When CaSnTeO6 (space group P312) is calculated with DFT-HSE06, the formation energy is -1.8 eV per atom.
When sodium copper sulfide (NaCuS) (space group Pnma) is calculated with r2SCAN+rVV10, the formation energy is -0.8 eV per atom.
We ran r2SCAN+U on K2NiF5 (space group P212121) and found that its formation energy is -2.6 eV per atom.
We ran DFT-r2SCAN on scandium palladium hydride (Sc2Pd6H) (space group P4/mmm) and found that its formation energy is -0.8 eV per atom.
When RbHg2PBr2 (space group P-4m2) is calculated with r2SCAN+rVV10, the formation energy is -0.8 eV per atom.
We ran r2SCAN+rVV10 on PdSe2Br6 (space group P-1) and found that its formation energy is -0.2 eV per atom.
When BaTl3 intermetallic (space group Pm-3m) is calculated with DFT-r2SCAN, the formation energy is -0.3 eV per atom.
We ran DFT-r2SCAN on palladium thallium sulfide (Pd3Tl2S2) (space group R-3m) and found that its formation energy is -0.4 eV per atom.
In experiments on Cs3PO4 (Pnma), the formation enthalpy is -1909 kJ/mol (298 K). When cesium phosphate (space group Imm2) is calculated with DFT-r2SCAN, the formation energy is -2.3 eV per atom.
We ran r2SCAN+rVV10 on Pb2(CO3)(SeO3) (space group R3m) and found that its formation energy is -1.3 eV per atom.
We ran r2SCAN+U on lithium tungsten oxide (Li4WO5) (space group C2/m) and found that its formation energy is -2.4 eV per atom.
We ran rev-vdW-DF2 on ZrSiTe (space group P4/nmm) and found that its formation energy is -0.8 eV per atom.
When neodymium titanium oxide (Nd2Ti3O9) (space group Pnma) is calculated with DFT-r2SCAN, the formation energy is -3.5 eV per atom.
When cesium palladium gold iodide (CsPd5AuI2) (space group P4/mmm) is calculated with DFT-r2SCAN, the formation energy is -0.3 eV per atom.
We ran DFT-HSE06 on lithium thallium yttrium fluoride (LiTl2YF6) (space group Fm-3m) and found that its formation energy is -3.0 eV per atom.
We ran DFT-r2SCAN on strontium palladium boride (SrPd3B2) (space group P6/mmm) and found that its formation energy is -0.3 eV per atom.
We ran DFT-PBEsol on Ba2BiO2(AsO4) (space group Cmc2_1) and found that its formation energy is -2.1 eV per atom.
Experiment gives TiN (Fm-3m) a formation enthalpy of -338 kJ/mol (rock-salt (B1), 293 K). When titanium nitride is calculated with DFT-PBEsol, the formation energy is -1.9 eV per atom.
We ran DFT-r2SCAN on CdGeSeBr2 (space group Cmcm) and found that its formation energy is -0.7 eV per atom.
Measurements on BaI2 (PbCl2 type, Pnma) find a formation enthalpy of -144 kcal/mol (298 K). We ran r2SCAN+rVV10 on BaI2 (space group P-62m) and found that its formation energy is -2.1 eV per atom.
When Zr5Sn4 intermetallic (space group P6_3/mcm) is calculated with DFT-r2SCAN, the formation energy is -0.7 eV per atom.
We ran DFT-r2SCAN on Ba4Pd3Si5 (space group P-6m2) and found that its formation energy is -0.7 eV per atom.
We ran DFT-r2SCAN on KP2N3F2 (space group P-31m) and found that its formation energy is -1.5 eV per atom.
We ran r2SCAN+rVV10 on SrPbI4 (space group P2/c) and found that its formation energy is -1.3 eV per atom.